Calculated properties

Crystal	System	Method	Remark	Bond length averaged over the stretching bonds [Å]	Interatomic force constant along the bond axis, from the Cartesian Hessian [eV/Å²]	Relative contribution of the named vibration to the band [%]
amorphous SiO2 with 4.1 OH per nm²	band of the C-C stretch of CH3 bonded to C (mixed with the N-C stretch of CH3 bonded to N; the higher in wavenumber of 2 such; 2 modes per cell) at the reacting site before the step O-H* + (O)2Hf(NEtMe)2* → (O)3Hf(NEtMe)* + HNEtMe (earlier: Hf(NEtMe)4 binds at O-H and loses NEtMe as HNEtMe, then the grafted group loses NEtMe as HNEtMe to another O-H), 1.5 nm² cell	r2SCAN+rVV10	one small patch, and a learned potential made the glass	1.520	18.7	42